Simulation summary

Formula  Case  Theory  Remark  Quadrupole coupling eQVzz/h of ²⁵Mg [MHz]  Net spin on the atom (in its Voronoi cell) [electrons]
GaP  Zn<sub>Ga</sub>-Mg<sub>Ga</sub> pair, charge -1, spin 1/2, about Cs symmetry, nucleus: Mg with 4 P at 2.45 to 2.52 Å, part of the defect, 2.52 Å from the atom with the most spin  DD-PBE0 on HSE06 geometries  probably depends on the cell's size  4.25  0.034